{"compound": "AuRhNb6", "space_group": "Pm-3", "method": "r2SCAN, for the best-conducting or the mean polarisation", "remark": "above a zero of ε1 at 0.88 eV that is too damped to count", "ħω_p of the lowest plasmon (most conductive polarisation or polarisation average) [eV]": 15.60}
{"compound": "Pb3NiSc5", "space_group": "P63/mcm", "method": "r2SCAN, for the best-conducting or the mean polarisation", "remark": "above a zero of ε1 at 0.85 eV that is too damped to count", "ħω_p of the lowest plasmon (most conductive polarisation or polarisation average) [eV]": 13.67}